| Formula | System | Functional | Longest C-C bond length in the adsorbate [Å] |
|---|---|---|---|
| Co(Me-amd)2 adsorbed on Co/Si-terminated CoSi(100) precovered with 5.1 CH3 per nm² | 1.56 nm² cell, Me-amd: N,N'-dimethylacetamidinate | rev-vdW-DF2 | 1.51 |